Computed values

According to r2SCAN meta-GGA, magnesium cadmium zinc oxide (Mg$_{2}$CdZnO$_{4}$) [I$\bar{4}$2m] has a formation energy of -2.11 eV/atom.
According to r2SCAN meta-GGA, bismuth magnesium gallium oxide (BiMg$_{2}$GaO$_{6}$) [R3] has a refractive indices for light polarised (across c) of 2.138 and a refractive indices for light polarised (along c) of 2.155.
According to r2SCAN and r2SCAN+rVV10, ordered CdTe$_{0.8}$Se$_{0.2}$ [P3m1] has a highest polar longitudinal frequency of 192 cm-1.
According to r2SCAN and r2SCAN+rVV10, cesium yttrium bromide (Cs$_{3}$Y$_{2}$Br$_{9}$) [R$\bar{3}$c] has a static dielectric constant of 6.9.
At the r2SCAN+rVV10 level, BaZnOTe [P6$_{3}$mc] shows a highest phonon frequency of 579 cm-1, a mean phonon frequency of 174 cm-1, a Debye temperature of the mean phonon frequency of 334 K, a widest phonon gap of 148 cm-1, a zero point energy of 32.4 meV/atom and an isochoric specific heat at 298 K of 0.265 J/(g K).
According to r2SCAN meta-GGA, B2 ScIr [Pm$\bar{3}$m] has an electron phonon coupling lambda of 0.04, a three lowest branches share of lambda of 55 %, a superconducting temperature of 0.00 K, a superconducting temperature anisotropic of 0.00 K, a Sommerfeld coefficient with phonon enhancement of 0.82 mJ/(K² mol of formula units) and a states of both spins at Fermi level of 0.17 per eV per atom.
According to r2SCAN + spin-orbit coupling, hafnium arsenide (HfAs$_{2}$) [Pnma] (remark: The undoped crystal's own electrons and holes change the coefficient by 10 μV/K or more up to 10²⁰ per cm³ at 300 K, up to 10²⁰ at 600 K and up to 10²¹ at 900 K, and the second set's often at heavier doping and lower temperature too. Those values, of which some even have their sign reversed, hang on the overlap, and on giving electrons and holes the same relaxation time. r2SCAN can close a real gap) has a undoped conductivity over relaxation time (c, 300 K) of 23 ×10¹⁸ per Ω m s, a undoped conductivity over relaxation time (c, 600 K) of 26 ×10¹⁸ per Ω m s and a undoped conductivity over relaxation time (c, 900 K) of 30 ×10¹⁸ per Ω m s.
At the r2SCAN + spin-orbit coupling level, electron carriers in barium platinum sulfide (BaPt$_{2}$S$_{3}$) [P4$_{1}$2$_{1}$2] (remark: The undoped crystal's own electrons and holes change the coefficient by 10 μV/K or more up to 10¹⁸ per cm³ at 900 K, and the second set's often at heavier doping and lower temperature too. Those values hang on the gap, and on giving electrons and holes the same relaxation time. r2SCAN usually makes a gap too narrow. HSE06 gives these bands a gap of 2.06 eV) shows a Seebeck coefficient at 600 K (doping 1e+18 per cm³) of -722 μV/K, a Seebeck coefficient at 600 K (doping 1e+19 per cm³) of -524 μV/K, a Seebeck coefficient at 600 K (doping 1e+20 per cm³) of -326 μV/K and a Seebeck coefficient at 600 K (doping 1e+21 per cm³) of -129 μV/K.
At the r2SCAN meta-GGA level, the O 1s level in CuSiO$_{3}$ [Pmma] (reference: IrO2, in space group 136) shows a binding energy from the valence band top of 530.28 eV, a binding energy shift of 0.28 eV, an initial state part of the shift of -2.07 eV and a screening part of the shift of 2.35 eV.
According to HSE06 + spin-orbit coupling, electron carriers in CaHgSn intermetallic [P6$_{3}$mc] has a Seebeck coefficient at 600 K (doping 1e+18 per cm³) of -50 μV/K, a Seebeck coefficient at 600 K (doping 1e+19 per cm³) of -51 μV/K, a Seebeck coefficient at 600 K (doping 1e+20 per cm³) of -60 μV/K and a Seebeck coefficient at 600 K (doping 1e+21 per cm³) of -64 μV/K.
At the r2SCAN and r2SCAN+rVV10 level, ordered CdTe$_{0.75}$Se$_{0.25}$ [P$\bar{4}$3m] shows a highest polar longitudinal frequency of 182 cm-1.
According to HSE06 + spin-orbit coupling, p-type transport in NASICON-type BaTi$_{4}$(PO$_{4}$)$_{6}$ (remark: The holes are so heavy that they may hop rather than move in bands, which the calculation assumes) has a Seebeck coefficient at 900 K (doping 1e+18 per cm³) of 855 μV/K, a Seebeck coefficient at 900 K (doping 1e+19 per cm³) of 656 μV/K, a Seebeck coefficient at 900 K (doping 1e+20 per cm³) of 458 μV/K and a Seebeck coefficient at 900 K (doping 1e+21 per cm³) of 260 μV/K.
At the DFT (PBEsol) level, MnCo$_{5}$Al$_{4}$ intermetallic [P4/mmm] shows a plasma energy (carriers by spin, majority) of 2.2 eV, a states at Fermi level (carriers by spin, majority) of 0.45 per eV per atom, an electron phonon coupling lambda (carriers by spin, majority) of 0.37, a transport electron phonon coupling (carriers by spin, majority) of 0.34, a plasma energy (carriers by spin, minority) of 1.8 eV and a states at Fermi level (carriers by spin, minority) of 0.083 per eV per atom.
According to r2SCAN meta-GGA, SrPtIrO6 [P312] has a calculated least direct gap of 0.69 eV and a calculated band gap with spin-orbit coupling of 0.46 eV.
At the r2SCAN meta-GGA level, melilite-type Ba$_{2}$CuGe$_{2}$O$_{7}$ shows a vibrational free energy (50 K) of 60 meV/atom, a vibrational free energy (100 K) of 57 meV/atom, a vibrational free energy (200 K) of 43 meV/atom, a vibrational free energy (298 K) of 21 meV/atom, a vibrational free energy (600 K) of -83 meV/atom and a vibrational free energy (1000 K) of -277 meV/atom.
At the HSE06 + spin-orbit coupling level, p-type transport in silver aluminum fluoride (Ag$_{2}$AlF$_{5}$) [Immm] (remark: The holes are so heavy that they may hop rather than move in bands, which the calculation assumes) shows a Seebeck coefficient at 900 K (doping 1e+18 per cm³) of 896 μV/K, a Seebeck coefficient at 900 K (doping 1e+19 per cm³) of 698 μV/K, a Seebeck coefficient at 900 K (doping 1e+20 per cm³) of 500 μV/K and a Seebeck coefficient at 900 K (doping 1e+21 per cm³) of 304 μV/K.
According to r2SCAN + spin-orbit coupling, p-type transport in silver bismuth zirconium sulfide (AgBiZrS$_{4}$) [Imma] (remark: The undoped crystal's own electrons and holes change the coefficient by 10 μV/K or more up to 10¹⁸ per cm³ at 900 K, and the second set's often at heavier doping and lower temperature too. Those values hang on the gap, and on giving electrons and holes the same relaxation time. r2SCAN usually makes a gap too narrow. HSE06 gives these bands a gap of 1.32 eV) has a Seebeck coefficient at 300 K (doping 1e+18 per cm³) of 498 μV/K, a Seebeck coefficient at 300 K (doping 1e+19 per cm³) of 307 μV/K, a Seebeck coefficient at 300 K (doping 1e+20 per cm³) of 144 μV/K and a Seebeck coefficient at 300 K (doping 1e+21 per cm³) of 35 μV/K.
At the r2SCAN meta-GGA level, ZnPdTeO$_{6}$ [P$\bar{3}$1c] (T = 300 K) shows a lattice thermal conductivity within one 100 nm grain (a) of 7.0 W/(m K), a lattice thermal conductivity within one 100 nm grain (b) of 7.0 W/(m K) and a lattice thermal conductivity within one 100 nm grain (c) of 3.8 W/(m K).
According to HSE06 hybrid DFT, rubidium scandium chloride (Rb$_{3}$ScCl$_{6}$) [Fm$\bar{3}$m] has an electronic permittivity of 2.45, a refractive index of 1.56, a birefringence of 0.000, a reflectance below the gap of 0.048 and an electronic polarisability of 25.6 Å³ per formula unit.
According to r2SCAN meta-GGA, bismuth scandium indium oxide (BiScIn$_{2}$O$_{6}$) [R3] has a largest longitudinal e of 0.38 C/m², a largest longitudinal d of 6.4 pC/N, a largest shear d of 9.4 pC/N, a size of hydrostatic d of 2.0 pC/N, a largest longitudinal g of 28.9 mV m/N and a largest thickness coupling k2 of 0.3 %.
At the r2SCAN + spin-orbit coupling level, hole-type charge carriers in BaHfO9Si3 [P-6c2] shows a highest power factor over relaxation time (300 K) of 12 ×10¹⁰ W/(m K² s), a highest power factor over relaxation time (600 K) of 23 ×10¹⁰ W/(m K² s) and a highest power factor over relaxation time (900 K) of 27 ×10¹⁰ W/(m K² s).
According to r2SCAN meta-GGA, DyTaO4 [P2/c] (at 300 K) has a frequency below which heat is carried in 100 nm grains (50%) of 85 cm-1 and a frequency below which heat is carried in 100 nm grains (90%) of 363 cm-1.
At the HSE06 + spin-orbit coupling level, electron carriers in CaBPO$_{5}$ [P3$_{1}$21] shows a Seebeck coefficient at 600 K (doping 1e+18 per cm³) of -497 μV/K, a Seebeck coefficient at 600 K (doping 1e+19 per cm³) of -302 μV/K and a Seebeck coefficient at 600 K (doping 1e+20 per cm³) of -126 μV/K.
At the HSE06 + spin-orbit coupling level, p-type transport in cesium lithium titanium oxide (Cs$_{2}$Li$_{2}$TiO$_{4}$) [P$\bar{1}$] (remark: The holes are so heavy that they may hop rather than move in bands, which the calculation assumes) shows a Seebeck coefficient at 300 K (doping 1e+18 per cm³) of 718 μV/K, a Seebeck coefficient at 300 K (doping 1e+19 per cm³) of 520 μV/K, a Seebeck coefficient at 300 K (doping 1e+20 per cm³) of 321 μV/K and a Seebeck coefficient at 300 K (doping 1e+21 per cm³) of 123 μV/K.